Simulation summary

Q: What does RPBE//rev-vdW-DF2 give for CH2CNH adsorbed on the (111) facet of NiSi2 with Si as the terminating layer (remark: the same calculation in rev-vdW-DF2 missed its lab check)?
A: The energy of adsorption (negative = exothermic) is -1.14 eV and the E_f [CH4(g)/NH3(g)/H2(g) reference] is 3.29 eV.

Task: estimate the r2SCAN-D4//ωB97X-D3(BJ) result for gas-phase HCl activation by Co(CO)3 through oxidative addition to yield CoHCl(CO)3 (remark: the same calculation in ωB97M-V missed its lab check on transition metals' reaction enthalpies; the path may end in a higher isomer of the product).
Answer: enthalpy change of the reaction at 298 K -61.3 kJ/mol